Computed values

Task: estimate the B3LYP-D4/C-PCM with no outer waters result for [Ca(C2H5O7P2)(H2O)6]- (solvent: water) (distorted capped trigonal prismatic, singlet, ligand bound by 1 phosphoryl O, protonated at alcohol O and phosphoryl O; ligand, in any protonation state: 1-hydroxyethane-1,1-diphosphonate).
Answer: largest harmonic wavenumber 3854 1/cm

Q: What does B3LYP-D4/C-PCM with no outer waters give for aqueous [Ni(C10H12N2O8)(OH)]³⁻ (octahedral, triplet, ligand bound by 2 amine N and 3 carboxyl O; ligand, in any protonation state: ethylenediaminetetraacetate)?
A: The largest harmonic wavenumber is 3814 1/cm.

Task: estimate the B3LYP-D4/C-PCM with no outer waters result for [Sb(H3SiO4)(OH)2](aq) (trigonal pyramidal, singlet, ligand bound by 1 O, protonated at O ×3; ligand, in any protonation state: silicate).
Answer: largest harmonic wavenumber 3813 1/cm

Q: What does B3LYP-D4/C-PCM with no outer waters give for aqueous [Cu(C4H5NO4)(H2O)2] (square pyramidal, doublet, ligand bound by 1 amine N and 2 carboxyl O; ligand, in any protonation state: L-aspartate)?
A: The largest harmonic wavenumber is 3816 1/cm.

Q: What does B3LYP-D4/C-PCM with no outer waters give for [Ni(NH3)5(H2O)]³⁺ in aqueous solution (octahedral, one unpaired electron)?
A: The largest harmonic wavenumber is 3815 1/cm.

Q: What does B3LYP-D4/C-PCM with no outer waters give for [Ru(NO3)(OH)3(H2O)2](aq) (octahedral, triplet, ligand bound by 1 O; ligand, in any protonation state: nitrate)?
A: The largest harmonic wavenumber is 3791 1/cm.

Q: What does B3LYP-D4/C-PCM with no outer waters give for the dication [Zr(C10H14N2O8)(H2O)2]²⁺ in water (dodecahedral, singlet, ligand bound by 2 amine N and 4 carboxyl O, protonated at carboxyl O ×2; ligand, in any protonation state: ethylenediaminetetraacetate)?
A: The largest harmonic wavenumber is 3814 1/cm.

Task: estimate the B3LYP-D4/C-PCM with no outer waters result for the monocation [Mg(C2H7O7P2)(H2O)4]⁺ in water solution (octahedral, singlet, ligand bound by 2 phosphoryl O, protonated at alcohol O and phosphoryl O ×3; ligand, in any protonation state: 1-hydroxyethane-1,1-diphosphonate).
Answer: largest harmonic wavenumber 3842 1/cm